Computed values

* Rb(AsF3)(BF4) (P213), gap: HSE06, wavelength: 193, thickness: 500: r2SCAN with independent particles and HSE06's gap, at 193 nm index of refraction at λ = 193 nm (if hν is below the direct bandgap) 1.54, Δn at 193 nm (for hν < direct Eg) 0.000